DFT results

When a (001)-oriented surface of Br$_{3}$FeTl (Pnma) (22.6 Å thin film) is calculated with DFT-LDA (remark: doubtful: it includes the strain energy of another functional's geometry), the surface energy is 0.2 J/m2.

We ran DFT (PBEsol) on Sn$_\text{Zr}$ (q = 0) (site 2 of 2) in SnZr$_{2}$ (Pnma) (zirconium-rich, 24 atoms/cell) and found that its defect formation energy is 2.2 eV.

We ran r2SCAN+D3(BJ) on a two-dimensional structure of SSe$_{3}$Sn$_{2}$ (Pmn2$_{1}$) (1 ML) and found that its calculated smallest direct gap is 1.274 eV.

When a (010)-oriented surface of nickel monoboride (NiB) (Pnma) (8.9 Å thin film) is calculated with r2SCAN meta-GGA, the surface energy is 2.6 J/m2.

When Va$_\text{Au}$ (q = 0) in AuCu$_{7}$ (Fm$\bar{3}$m) (32-atom simulation cell) is calculated with r2SCAN meta-GGA, the mean outward shift of the defect site's first shell of neighbours is -0.084 Å and the largest shift of a host atom is 0.084 Å.

When AgCu$_{6}$ (Immm) is calculated with r2SCAN meta-GGA, the energy of formation is 0.1 eV/atom.

When the (11-20) surface of MgZr3Rh4 (R-3m) (11.4 Å film) is calculated with HSE03, the work function is 4.1 eV.

When Va$_\text{S}$ (q = 0) (site 1 of 3) in HgS$_{3}$TeZn$_{3}$ (R3m) (32-atom simulation cell) is calculated with r2SCAN meta-GGA (remark: doubtful: the moment doesn't fit the electron count, so bands are partly filled on this k-mesh), the calculated gap between filled and empty levels is 0.000 eV.

When a (110)-oriented surface of Pd$_{4}$Pt$_{5}$Rh (P4/mmm) (7.8 Å thin film) is calculated with DFT (PBEsol), the work function is 5.4 eV.

When HgKTeTl (F$\bar{4}$3m) is calculated with LAK, the hole mass (harmonic mean over directions) is 1.218 m_e.

When a (11$\bar{2}$0)-oriented surface of CSSc$_{2}$ (P6$_{3}$/mmc) (8.5 Å thin film) is calculated with r2SCAN meta-GGA, the electron affinity is 3.7 eV.

When Ni$_\text{S}$ (q = 0) (4-fold site) in AuNi$_{4}$S$_{8}$ (F$\bar{4}$3m) (26-atom simulation cell) is calculated with r2SCAN+rVV10, the density of states within about 0.4 eV of the Fermi level is 0.479 states/eV per atom.

When Pb$_\text{Ta}$ in C$_{4}$Ta$_{2}$Ti$_{3}$ (C2/m) (substituted fraction x = 1/6) is calculated with HSEsol, the density of states within about 0.4 eV of the Fermi level is 0.247 states/eV per atom.

We ran HSE06 hybrid DFT on a (110)-oriented surface of AgCa$_{3}$Mg$_{2}$ (P4/mmm) (10.5 Å thin film) and found that its calculated band gap is 0.0 eV.

We ran HSE06 hybrid DFT on Nb<sub>2</sub>MoRu<sub>4</sub>Ag (P4/mmm, tetragonal) and found that its density of states within about 0.4 eV of the Fermi level is 0.539 states/eV per atom.

When Ni15Sn4Sb (P4/mmm) is calculated with MS0 (remark: doubtful: the average over energy may be far from the value at the Fermi level itself, and can even change the other way), the density of states within about 0.4 eV of the Fermi level is 0.680 states/eV per atom.

When MgO$_{4}$SiZn (Cm) is calculated with HSE06 hybrid DFT, the calculated widest gap near the Fermi level is 4.192 eV and the calculated gap between filled and empty levels is 4.192 eV.

We ran HSE06 hybrid DFT on Sb$_\text{Ga}$ (q = 0) in Al$_{2}$GaP$_{2}$Sb (Imm2) (30-atom simulation cell) and found that its calculated widest gap near the Fermi level is 0.681 eV and its calculated gap between filled and empty levels is 0.681 eV.

When the (110) surface of Cr3Si4 (I4/mmm) (4.3 Å film) is calculated with r2SCAN+SOC, the net moment is 0.3 μB/atom.

We ran HSE06 hybrid DFT on Va$_\text{Sn}$ (q = 0) (site 2 of 4) in Ge$_{5}$Sn$_{2}$ (P1) (tin-rich, 28 atoms/cell) (remark: doubtful: it includes the strain energy of another functional's geometry) and found that its defect formation energy is 2.9 eV.

When a (0001)-oriented surface of NbNi$_{3}$ (R$\bar{3}$m) (6.4 Å thin film) is calculated with DFT (PBEsol), the work function is 4.9 eV.

We ran OFR2 on ScZrRu2 (Fm-3m) (remark: doubtful: the average over energy may be far from the value at the Fermi level itself, and can even change the other way) and found that its density of states within about 0.4 eV of the Fermi level is 0.516 states/eV per atom.

When Cs7RbAs2I2 (Pm) is calculated with r2SCAN meta-GGA, the mean distance from Cs to its nearest neighbour is 3.575 Å and the mean distance from Rb to its nearest neighbour is 3.659 Å.

When N substituting for C in Nb2GaC MAX phase (P63/mmc) (1 in 8) is calculated with DFT-LDA, the density of states within about 0.4 eV of the Fermi level is 0.422 states/eV per atom.

We ran r2SCAN meta-GGA on a (11$\bar{2}$0)-oriented surface of Co$_{3}$FePd$_{2}$ (P3m1) (7.8 Å thin film) and found that its work function is 4.4 eV.

We ran DFT-LDA on a (110)-oriented surface of MgScY$_{2}$ (P4/mmm) (7.4 Å thin film) and found that its work function is 3.4 eV.

We ran DFT (PBEsol) on Cs$_{2}$H$_{6}$MnNa (P$\bar{3}$m1) and found that its shear modulus (Hill average) is 7.32 GPa, its Young's modulus (Hill average) is 18.16 GPa, its elastic constant C11 is 25.34 GPa, its elastic constant C12 is 9.26 GPa, its elastic constant C13 is -1.24 GPa and its elastic constant C33 is 40.94 GPa.

When a (010)-oriented surface of lanthanum diantimonide (LaSb$_{2}$) (P2$_{1}$/c) (10.9 Å thin film) is calculated with MACE-MPA-0 (machine-learned potential), the surface energy is 0.5 J/m2.

We ran HSE06 hybrid DFT on a (0001)-oriented surface of InPd$_{3}$ (P6$_{3}$/mmc) (15.9 Å thin film) (remark: doubtful: it includes the strain energy of another functional's geometry) and found that its surface energy is 1.2 J/m2.

When AsBaO$_{8}$PSe (Cm) is calculated with optB88-vdW, the calculated band gap is 2.6 eV.

We ran WC on a (100)-oriented surface of BrCl$_{5}$Rb$_{2}$Ru (I4mm) (7.0 Å thin film) and found that its density of states within about 0.2 eV of the Fermi level is 0.751 states/eV per atom, its spin polarisation near the Fermi level is -100 % and its largest spin moment on one atom is 1.411 μB.

We ran DFT (PBEsol) on a neutral Fe vacancy in Fe3Ir (R-3m) (32-atom cell) and found that its density of states within about 0.4 eV of the Fermi level is 0.946 states/eV per atom, its spin polarisation near the Fermi level is -3.94 %, its net spin moment of the cell is 64.91 μB and its largest spin moment on one atom is 2.724 μB.